First-principles data

ωB97X-D3(BJ) predicts that the gas-phase oxidative addition Ru(CH3)Cp(CO) + CH4 → RuH(CH3)2Cp(CO) has a Hirshfeld charge of Ru in the first reactant of 0.32 e, a length of the reacting C–H bond in the second reactant of 1.10 angstrom, a Mayer bond order of the reacting C-H bond in the second reactant of 1.00 and a Hirshfeld charge on C in the second reactant of -0.17 e.